Computed values

Q: What does HSE06 give for an atomically thin sheet of CrClBr₂ (C2/m, monoclinic) (1L nanosheet)?
A: The ionisation energy is 7.70 eV.

Q: What does r²SCAN+D3(BJ) give for a sheet of Mo3Re2S7Te3 (Cm) (1 layer) (remark: doubtful)?
A: The E_vac − E_CBM is 4.91 eV.

Q: What does PBEsol give for Al replacing Si in TiRuSi (Pnma, orthorhombic) (substitution level 1/8)?
A: The density of states N(E) averaged over approximately EF ± 0.4 eV is 0.592 states/eV per atom.

Task: estimate the PBEsol result for In₆BiSb₂Se₃ (C2/m, monoclinic).
Answer: E_form -0.23 eV/atom

Task: estimate the r2SCAN result for a neutral In-on-Cu antisite in Cu₃In₇ (Im3̄m, cubic) (40-atom simulation cell).
Answer: density of states N(E) averaged over approximately EF ± 0.4 eV 0.380 states/eV per atom

Task: estimate the PBEsol+D3(BJ) result for LiNaPb₂Br₄Cl₂ (P1, triclinic) (remark: doubtful: it includes the strain energy of another functional's geometry).
Answer: mixing enthalpy with respect to R3 LiNaPb₂Cl₆ and R3 LiNaPb₂Br₆ 9.398 meV/atom

Task: estimate the r2SCAN result for Ag₅Cu₂ (I4/mmm, tetragonal).
Answer: length of lattice vector a 2.879 Å and unit-cell parameter c 26.37 Å

Task: estimate the N12-SX result for zincblende zinc(II) selenide.
Answer: theoretical largest eigenvalue gap in the neighborhood of the Fermi level 2.492 eV and theoretical occupied-unoccupied gap 2.492 eV
When it is measured, the band gap is 2.58 eV (sphalerite, at Γ).

Task: estimate the r2SCAN result for a substitutional Sb atom in Au (gold) (Im3̄m, cubic) (substitution level 1/32).
Answer: energy of substitution 0.66 eV

Q: What does HSE06 give for the (1 1 0) surface of B₂PAs (I4̄2d, tetragonal) (6.6-Å-thick slab)?
A: The γ_surf is 1.88 J/m2.

Q: What does HSE06 give for a neutral B-on-As antisite (site 7 of 8) in Ga₆AlBAs₈ (Pm, monoclinic) (relative to the pure elements, supercell of 32 atoms) (remark: doubtful: it includes the strain energy of another functional's geometry)?
A: The E_form is 3.44 eV.

Task: estimate the PBEsol result for Au₇Cu₂ (P6̄2m, hexagonal) (remark: doubtful).
Answer: density of states N(E) averaged over approximately EF ± 0.4 eV 0.317 states/eV per atom

Q: What does PET-OMat-S (machine-learned potential) give for a neutral native Mn interstitial in Ag₂MnGeTe₄ (I4̄2m, tetragonal) (relative to the pure elements, supercell of 32 atoms)?
A: The E_form is 1.00 eV.

Task: estimate the r2SCAN result for HfMoZr₄N₆ (Pm, monoclinic).
Answer: E_form -1.66 eV/atom

Q: What does DD-r²SCANH give for a neutral Zr vacancy in HfZr2TiO8 (C2/m) (36-atom cell) (remark: doubtful)?
A: The theoretical largest eigenvalue gap in the neighborhood of the Fermi level is 2.833 eV.

Q: What does HSE06 give for Li₂BaSiSTeSe₂ (Cm, monoclinic) (remark: doubtful: it includes the strain energy of another functional's geometry)?
A: The E_form is -1.31 eV/atom.

Task: estimate the PBEsol+DMFT result for Pt replacing Cu (next to 5 In and 9 Ni) in Ni₅Cu₃In₄ (P3m1, trigonal) (substitution level 1/9).
Answer: largest screened d-shell local moment in the paramagnetic phase 0.190 μB and highest instantaneous on-site magnetic moment of the d electrons 1.004 μB

Task: estimate the r²SCAN+SOC result for Al replacing Zn (site 1 of 4) in Hg₃Zn₄Te₇ (Cm, monoclinic) (substitution level 1/12) (remark: doubtful: it includes the strain energy of another functional's geometry).
Answer: energy of substitution 0.92 eV

Q: What does BEEF-vdW give for Re replacing Mn in MnPd₃Al₄ (P4/mmm, tetragonal) (substitution level 1/4)?
A: The density of states N(E) averaged over approximately EF ± 0.4 eV is 0.436 states/eV per atom, the spin polarization near EF is -24.43 %, the total spin moment per cell is 5.427 μB and the largest on-site spin moment is 2.350 μB.

Task: estimate the MACE-MPA-0 (machine-learned potential) result for Ru₂Ni₃Cu₂ (R3m, rhombohedral).
Answer: wavenumber of the lowest-lying optical phonon at the Brillouin zone centre (negative if imaginary) 57.18 1/cm

Task: estimate the PET-OMat-S (machine-learned potential) result for FePtNi4 (P2/m).
Answer: mean atomic volume 11.8 A^3/atom

Task: estimate the r2SCAN result for La₈Sb₂Se₅S (Cm, monoclinic) (long dopant–dopant distance).
Answer: density of states N(E) averaged over approximately EF ± 0.4 eV 0.566 states/eV per atom and energy change ΔE on forming the pair from isolated defects 0.032 eV

Task: estimate the HSEsol result for the (0 1 0) surface of Sr₃Au₂Ga₄ (C2/m, monoclinic) (6.7-Å-thick slab).
Answer: work function φ 3.24 eV

Task: estimate the HSE06+D3 result for an atomically thin sheet of AlSCl (P3m1, trigonal) (1L nanosheet).
Answer: cleaving energy 0.19 J/m2